Simulation summary

When a B atom (bonded to 3 C, and to N of the surface) of intact adsorbed BMe3 on clean (100)-oriented TiN surface (surface coverage 0.86 nm⁻²) is calculated with r2SCAN ΔSCF on r2SCAN+rVV10 geometries (remark: not checked against measurements), the initial-state part of the B 1s shift (relative to B bonded to 3 C in gaseous BMe3, after adding the adsorbate-free surface's work function) is -0.09 eV.